First-principles data

compound & symmetry & system & functional & result \\
\hline
hexagonal Cu2LiP & P6_3/mmc & - & rev-vdW-DF2 & calculated bandgap 0.0 eV \\
NaGdCd10O8S4 & P1 & - & HSE06 & calculated minimum direct band gap 1.60 eV \\
Hf5PbSnB8 & P-6m2 & - & r2SCAN & mean atomic volume 13 Å³ per atom \\
monoclinic HgO6Sr2Te & P2_1/c & elements: metals & r2SCAN & minimum site-exchange energy of two unlike atoms 0.63 eV \\
triclinic Cu2O13W4 & P1 & - & r2SCAN & mean atomic volume 13 Å³ per atom \\
hexagonal Mo2STe3 & P-6m2 & - & HSE06 & calculated bandgap 0.0 eV \\
monoclinic FeGe2Mn2Ni & P2_1/m & - & r2SCAN & volumetric mass density 7.67 g/cm3; energy relative to competing phases 21 meV atom⁻¹; E_coh 4.15 eV/atom; electronic DOS g(EF) 0.40 per eV per atom \\
La10C2O3N5 & C2/m & - & r2SCAN+rVV10 & modulus of elasticity in shear 66 GPa; Young's modulus of elasticity 168 GPa \\